Calculated properties

## AuAgSbTe₃ [P2₁/m]
r2SCAN+rVV10 results
calculated energy band gap: 0.00 eV

## SnRh₃Sr₃ [Cmcm]
r2SCAN meta-GGA results
worst-axis ρ0λ: 53.0 ×10⁻¹⁶ Ω m²

## NbS [I41md]
r2SCAN meta-GGA results
number of electrons in occupied 4d states per Nb atom: 4.4
band center ε_4d − EF of occupied Nb states: -3.66 eV
number of electrons in occupied 3p states per S atom: 4.3
band center ε_3p − EF of occupied S states: -6.36 eV

## ZrAl2Ge2 [Cmcm]
r2SCAN meta-GGA results
volume per atom: 17.4 A^3/atom